First-principles data

Calculations on Sn4PtS8Se2 (P3m1) with HSE06+D3(BJ) yield a calculated max. energy gap near E_F of 0.960 eV and a calculated HOMO-LUMO energy gap ΔE_HL of 0.960 eV.
Calculations on a neutral Zn vacancy (site 2 of 6) in S4SeTeZn6 (Cm) (36-atom cell) with HSE yield a calculated max. energy gap near E_F of 1.295 eV and a calculated HOMO-LUMO energy gap ΔE_HL of 1.295 eV.
With r²SCAN+D3(BJ), we obtain for a neutral Al vacancy (site 1 of 4) in Al2InP3 (P3m1) (48-atom cell) (remark: doubtful: the moment doesn't fit the electron count, so bands are partly filled on this k-mesh) a calculated max. energy gap near E_F of 1.168 eV and a calculated HOMO-LUMO energy gap ΔE_HL of 0.000 eV.
With MS0, we obtain for a neutral Cd antisite on the Hg site in Cd3HgS3Se (Amm2) (32-atom cell) a calculated max. energy gap near E_F of 0.947 eV and a calculated HOMO-LUMO energy gap ΔE_HL of 0.947 eV.